Calculations on LaZr2Ir2 in #139 with PET-OMat-S (machine-learned potential) yield an elastic constant C44 of 16.04 GPa, a Poisson's ratio (Hill average) of 0.387, a longitudinal speed of sound in a polycrystal of 3.958 km/s, a transverse speed of sound in a polycrystal of 1.697 km/s and an elastic Debye temperature of 200.6 K.
With SevenNet-l3i5 (machine-learned potential), we obtain for ZrHfCu in #129 an elastic constant C44 of 44.31 GPa, a Poisson's ratio (Hill average) of 0.352, a longitudinal speed of sound in a polycrystal of 3.963 km/s, a transverse speed of sound in a polycrystal of 1.894 km/s and an elastic Debye temperature of 237.1 K.
Calculations on Cr5Ir in P4/mmm with PET-OMat-S (machine-learned potential) yield an elastic constant C44 of 101.9 GPa, a Poisson's ratio (Hill average) of 0.294, a longitudinal speed of sound in a polycrystal of 5.815 km/s, a transverse speed of sound in a polycrystal of 3.143 km/s and an elastic Debye temperature of 454.7 K.
Calculations on LaIrGa5 in #123 with PET-OMat-S (machine-learned potential) yield an elastic constant C44 of 57.39 GPa, a Poisson's ratio (Hill average) of 0.232, a longitudinal speed of sound in a polycrystal of 4.295 km/s, a transverse speed of sound in a polycrystal of 2.536 km/s and an elastic Debye temperature of 308.4 K.
Calculations on In2Ga5N7 in #160 with MACE-MPA-0 (machine-learned potential) yield an elastic constant C44 of 54.05 GPa, a Poisson's ratio (Hill average) of 0.277, a Vickers hardness (empirical estimate) of 10.85 GPa, a longitudinal speed of sound in a polycrystal of 6.109 km/s, a transverse speed of sound in a polycrystal of 3.396 km/s and an elastic Debye temperature of 480.4 K.
With PET-MAD-S 1.6 (machine-learned potential), we obtain for TaMo6 in #139 an elastic constant C44 of 95.42 GPa, a Poisson's ratio (Hill average) of 0.262, a longitudinal speed of sound in a polycrystal of 5.274 km/s, a transverse speed of sound in a polycrystal of 2.996 km/s and an elastic Debye temperature of 393.1 K.
With MACE-MPA-0 (machine-learned potential), we obtain for Nb2MoRu4Ag in P4/mmm (remark: doubtful: it relaxed to a cell whose proportions differ from the given one's by over 8%) an elastic constant C44 of 96.60 GPa, a Poisson's ratio (Hill average) of 0.366, a longitudinal speed of sound in a polycrystal of 5.650 km/s, a transverse speed of sound in a polycrystal of 2.597 km/s and an elastic Debye temperature of 348.6 K.
With vdW-DF2, we obtain for Pb2AlNbO6 in Fm-3m an elastic constant C44 of 104.4 GPa, a Poisson's ratio (Hill average) of 0.282, a longitudinal speed of sound in a polycrystal of 5.719 km/s, a transverse speed of sound in a polycrystal of 3.152 km/s and an elastic Debye temperature of 445.1 K.
Calculations on Al2Mo5 in R-3m with EAM (force field) yield an elastic constant C44 of 70.70 GPa, a Poisson's ratio (Hill average) of 0.309, a longitudinal speed of sound in a polycrystal of 5.837 km/s, a transverse speed of sound in a polycrystal of 3.067 km/s and an elastic Debye temperature of 404.0 K.
With MACE-MPA-0 (machine-learned potential), we obtain for Ba2Sc2O5 in #123 an elastic constant C44 of 50.97 GPa and a Poisson's ratio (Hill average) of 0.319.
With MACE-MPA-0 (machine-learned potential), we obtain for KMgBiI6 in #149 an elastic constant C44 of 2.79 GPa, a Poisson's ratio (Hill average) of 0.310, a longitudinal speed of sound in a polycrystal of 1.842 km/s, a transverse speed of sound in a polycrystal of 0.967 km/s and an elastic Debye temperature of 89.30 K.
With PET-OMat-S (machine-learned potential), we obtain for Ti2Co2Ag in P4/mbm (on the lattice of Hf2Co2Ag) an elastic constant C44 of 30.67 GPa, a Poisson's ratio (Hill average) of 0.322, a longitudinal speed of sound in a polycrystal of 4.114 km/s, a transverse speed of sound in a polycrystal of 2.107 km/s and an elastic Debye temperature of 278.1 K.
Calculations on CaSn2Bi2 in R-3m with PET-OMAD-S (machine-learned potential) yield an elastic constant C44 of 29.86 GPa, a Poisson's ratio (Hill average) of 0.274, a longitudinal speed of sound in a polycrystal of 2.951 km/s, a transverse speed of sound in a polycrystal of 1.646 km/s and an elastic Debye temperature of 172.7 K.
With PET-MAD-S 1.6 (machine-learned potential), we obtain for TlAlPo2 in #140 an elastic constant C44 of 12.57 GPa, a Poisson's ratio (Hill average) of 0.289, a longitudinal speed of sound in a polycrystal of 2.214 km/s, a transverse speed of sound in a polycrystal of 1.206 km/s and an elastic Debye temperature of 122.8 K.
With PET-OMat-S (machine-learned potential), we obtain for Ta4C3P in #166 an elastic constant C44 of 113.7 GPa, a Poisson's ratio (Hill average) of 0.292, a longitudinal speed of sound in a polycrystal of 5.655 km/s, a transverse speed of sound in a polycrystal of 3.065 km/s and an elastic Debye temperature of 438.9 K.
With PET-OMat-S (machine-learned potential), we obtain for Ti6Ga2C in #225 an elastic constant C44 of 71.13 GPa, a Poisson's ratio (Hill average) of 0.361, a longitudinal speed of sound in a polycrystal of 5.816 km/s, a transverse speed of sound in a polycrystal of 2.715 km/s and an elastic Debye temperature of 367.1 K.